Simulation summary

* Pt₅NiGeSi₂(100) surface [I4̄m2], 5.8 Å thick film: HSE06 hybrid DFT (remark: doubtful: the cell's symmetry or starting geometry may have kept it from a lower structure) electronic density of states near the Fermi level (within about 0.2 eV) 0.281 states/eV per atom
* δ′-Ti₂N, S atom occupying a N lattice site, on 1 of 10 sublattice sites: r2SCAN+SOC electronic density of states near the Fermi level (within about 0.4 eV) 0.486 states/eV per atom
* cubic BaF2 [Fm-3m], (110) surface, 10.9 Å film: HSE06 hybrid DFT electron affinity χ 0.53 eV
* TiCu₂Al [Fm3̄m], Nb atom occupying a Cu lattice site, on 1 of 16 sublattice sites: r2SCAN+D3(BJ) ΔE_sub 1.33 eV
* Pb₂Ge₈SeS₃Te₆ [Cm]: r2SCAN meta-GGA electron effective mass 0.32 m₀
* Hf4In2BN [P-3m1]: DFT (PBEsol) electronic density of states near the Fermi level (within about 0.4 eV) 0.394 states/eV per atom
* SnGeTe2 [R3m], sheet, 1 layer: DFT-LDA (remark: doubtful) IP 5.02 eV
* TaNb₃VN₅ [P3m1], neutral Nb-site vacancy (site 3 of 3), relative to the pure elements, supercell of 40 atoms: PET-OMAD-S (machine-learned potential) formation energy E_f 3.01 eV
* MnGaGe [P4/nmm], Sn atom occupying a Ga lattice site, on 1 of 8 sublattice sites: r2SCAN meta-GGA ΔE_sub 0.69 eV
* Bi2Te3-type In₂Te₃, Nb atom occupying an In lattice site, on 1 of 14 sublattice sites: r2SCAN+rVV10 electronic density of states near the Fermi level (within about 0.4 eV) 0.241 states/eV per atom
* TiNb₂ [I4/mmm], Ta atom occupying a Ti lattice site, on 1 of 9 sublattice sites: DFT (PBEsol) electronic density of states near the Fermi level (within about 0.4 eV) 1.543 states/eV per atom
* wurtzite-derived MgGeN₂, Si atom occupying a N lattice site (site 2 of 2), on 1 of 16 sublattice sites: rMS-RPBEl net magnetic moment of the simulation cell (spin only) 0.999 μB, largest on-site spin moment 0.228 μB
* Ga₆P₄SbAs [C222], neutral As-on-Ga antisite (next to 4 P), cell size N_atoms = 48: HSE06 hybrid DFT theoretical widest band gap in the vicinity of the Fermi level 0.790 eV, theoretical E_LUMO − E_HOMO 0.790 eV
* Sc₃GaN [Pm3̄m], neutral N-on-Ga antisite, relative to the pure elements, supercell of 35 atoms: HSE06 hybrid DFT (remark: doubtful: it includes the strain energy of another functional's geometry) formation energy E_f 2.15 eV
* ordered Mg₀.₅Hg₀.₅S [Cm]: PET-MAD-S 1.6 (machine-learned potential) Hill shear modulus 16.69 GPa, Hill Young's modulus E_H 45.53 GPa, Poisson's ratio (Hill) 0.364, longitudinal acoustic velocity (polycrystalline average) 3.976 km s⁻¹, v_t (polycrystal) 1.840 km s⁻¹, Debye temperature from elastic constants 212.9 K
* LaGa₂Al₄(100) surface [Cmmm], 4.2 Å thick film: TM (remark: doubtful) electronic density of states near the Fermi level (within about 0.2 eV) 0.430 states/eV per atom
* Co2PtNi3Al6 [P2/m], (100) surface, 12.2 Å film: DFT (PBEsol) electronic density of states near the Fermi level (within about 0.2 eV) 0.518 states/eV per atom, spin polarization near the Fermi level 4.64 %, largest on-site spin moment 0.401 μB
* Ir₃Ga₂Al [P4/mmm]: r2SCAN+SOC electronic density of states near the Fermi level (within about 0.2 eV) 0.316 states/eV per atom
* Y2Rh2In [Immm]: r2SCAN meta-GGA lattice constant a 4.395 Å, lattice constant b 5.889 Å, lattice parameter c 8.214 Å, mass per unit volume 7.786 g/cc, average nearest-neighbor distance 2.777 Å, shortest nearest-neighbor distance 2.666 Å
* ZrMo₂B₄(100) surface [Immm], 7.8 Å thick film: HSE06 hybrid DFT vacuum work function 4.34 eV
* monoclinic MgWO₄, As atom occupying an O lattice site (next to 1 W), on 1 of 16 sublattice sites: r2SCAN meta-GGA ΔE_sub 7.67 eV
* ordered Sn₀.₅Ge₃.₅C(100) surface [I4̄m2], 7.4 Å thick film: DFT (PBEsol) average nearest-neighbor distance 2.222 Å, vertical distance between the film's topmost and bottommost nuclei 7.170 Å, shortest nearest-neighbor distance 1.926 Å
* Y₅Co₂Si [Fmmm], Cu atom occupying a Co lattice site (site 1 of 2), on 1 of 8 sublattice sites: r2SCAN meta-GGA electronic density of states near the Fermi level (within about 0.4 eV) 0.929 states/eV per atom
* CdPbO₃(101̄1) surface [R3̄], 9.3 Å thick film: DFT (PBEsol) IP 6.51 eV